Calculated properties

silicon dangling bond with three oxygen back bonds near the interface between SiO2 and Si(001) (model 3), 3.6 Å into the amorphous SiO2 from interface 2, total charge 0, reaction: Si• + NH3 → Si-NH2 + H | RPBE + transition-state theory with a kT/h prefactor (remark: one path at one site in one model; the bonds that change differ from those named; the products have a lower arrangement; not checked against measurements) | log10(k_rev/s⁻¹) with zero-point energy correction at 125 °C: 10.6 | log10(k_rev/s⁻¹) with zero-point energy correction at 400 °C: 11.8
Si dangling bond (three Si back bonds) near the interface of HfO2/SiO2/Si(001), 0.6 Å into the Si from interface 4, the lower (001) face of Si against SiO2, total charge 0, reaction: Si• + NH3 → Si-NH2 + H | HSE06 + transition-state theory with a kT/h prefactor (remark: one path at one site in one model; the bonds that change differ from those named; the released atom ends up bonded, not free; the products have a lower arrangement; not checked against measurements) | log10(k_rev/s⁻¹) with zero-point energy correction at 125 °C: 8.3 | log10(k_rev/s⁻¹) with zero-point energy correction at 400 °C: 10.4
an O vacancy near the interface of SiO2 on 4H-SiC(11-20), 0.0 Å into the amorphous SiO2 from interface 1, total charge 0, reaction: Si-Si + H2 → Si-H + H-Si | HSE06 + transition-state theory with a kT/h prefactor (remark: one path at one site in one model; may include a change elsewhere in the stack; not checked against measurements) | log10(k_rev/s⁻¹) with zero-point energy correction at 125 °C: -9.2 | log10(k_rev/s⁻¹) with zero-point energy correction at 400 °C: 0.1